First-principles data

[DFT-PBEsol] Pb7Se2Te5 (space group C2/m, #12): bulk modulus = 47 GPa